Computed values

## monoclinic La$_{4}$Au$_{3}$Ag (Pm), Hf$_\text{La}$ center (site 4 of 4), site fraction 1/16
MS-B86bl results
remark: doubtful: it includes the strain energy of another functional's geometry
substitution energy: 1.24 eV